First-principles data

1. Na2InAlSe4 in I-4: HSE06 calculated band-gap energy 2.9 eV
2. half-Heusler RhThSb: optB86b-vdW net magnetic moment μ 0.0 Bohr magnetons per atom
3. rutile VO2: r2SCAN E_f -2.6 eV/atom; vs experiment: formation enthalpy -713 kJ/mol (tetragonal)
4. PtCoI4 in P42/mcm, #132: r²SCAN+U+rVV10 E_f -0.1 eV/atom
5. InRbSe2 in C2/c, #15: HSEsol net magnetic moment μ 0.0 Bohr magnetons per atom
6. Ir2Sr2Rb2O9 in P3, #143: r2SCAN calculated direct band gap 0.98 eV
7. PtCoMn in Imm2, #44: r2SCAN (remark: the magnetic order is undecided) largest local moment 3.76 μ_B, magnetization 0.00 T, magnitude of the spin polarisation of the Fermi-level density of states 0.0 %, magnetic energy difference ΔE = E_other − EFM (lowest-energy other order) -2 meV per magnetic atom
8. AgCsTe in Pnma, #62: r2SCAN mean atomic volume 46 A^3/atom
9. Pt2TeCl6 in P-1, #2: r²SCAN+D4 E_f -0.6 eV/atom
10. AlAuBa2Si2 in P-6m2, #187: r2SCAN mean atomic volume 28 A^3/atom
11. GaBa3GeH5 in R3m, #160: r2SCAN r2SCAN high-frequency relative permittivity 7.92
12. CoK5O2Te in P4/mmm, #123: r²SCAN+rVV10 calculated direct band gap 0.73 eV
13. Mo2NaCs3O8 in P-3m1, #164: HSE06 net magnetic moment μ 0.0 Bohr magnetons per atom
14. FeLi4N2 in Immm, #71: r2SCAN largest local moment 2.17 μ_B, magnetization 0.34 T, magnitude of the spin polarisation of the Fermi-level density of states 75 %, magnetic energy difference ΔE = E_other − EFM (lowest-energy other order) 20 meV per magnetic atom
15. HgSO4 in I-4, #82: r²SCANh E_f -1.1 eV/atom; vs experiment: HgSO4 (Pmn21): formation enthalpy -707.5 kJ/mol (298 K)
16. Na2Li5Cu2Cl11 in P-1: r2SCAN D_calc 2.37 g cm⁻³, energy above the lowest-energy combination of other phases 41 meV atom⁻¹, cohesive energy 3.24 eV/atom
17. TlTeF5 in Pm, #6: PBEsol D_calc 5.09 g cm⁻³
18. ZrNa2S3 in C2/m, #12: rev-vdW-DF2 mean atomic volume 21 A^3/atom
19. Al2MgH8 in C2, #5: HSE06 calculated band-gap energy 3.5 eV
20. UNbO6H2 in P21/c, #14: r²SCAN+rVV10 mean atomic volume 12 A^3/atom
21. Os2CeB2C in I4/mmm, #139: r2SCAN E_f -0.3 eV/atom
22. Ca3P3N7 in P2/c: G0W0 with the Bethe-Salpeter equation (from r²SCAN) (remark: estimated for the indirect exciton, with the direct one at 5.05 eV) calculated Eg^opt (G0W0+BSE) 4.93 eV
23. SrBaP2Se6 in P21, #4: r²SCAN+rVV10 E_f -1.2 eV/atom
24. NiAgF3 in Cmmm, #65, start: HSE06: DFT (HSE06) bandgap of the HSE06 calculation used as input to G0W0 3.03 eV
25. Sr2Mn3P3F in P4/nmm: r²SCAN+rVV10 E_f -1.6 eV/atom
26. Sc2YHoO6 in Amm2, #38: optB86b-vdW D_calc 6.18 g cm⁻³
27. LiLaC2N4 in P21/m, #11: r2SCAN low-frequency dielectric constant 10
28. VOF2 in Cc, #9: r2SCAN mean atomic volume 13 A^3/atom
29. MoVFeO7 in P-1, #2: r2SCAN E_f -2.1 eV/atom
30. Ni2MgO4 in I41/amd, #141: r²SCAN+U net magnetic moment μ 0.3 Bohr magnetons per atom
31. Al2EuH8 in I4/m, #87: r2SCAN D_calc 2.02 g cm⁻³, energy above the lowest-energy combination of other phases 80 meV atom⁻¹, cohesive energy 2.75 eV/atom
32. Cu2Li4Te3 in I4/mmm, #139: PBE D_calc 4.61 g cm⁻³, energy above the lowest-energy combination of other phases 69 meV atom⁻¹, cohesive energy 2.95 eV/atom